## ordered Hf0.5Zr0.5Au (P4mm)
r2SCAN results
ρ_calc: 14.05 g/cm³
decomposition energy (negative if stable): 1 meV atom⁻¹
cohesive energy Ec: 5.32 eV per atom
DOS at the Fermi level: 0.50 per eV per atom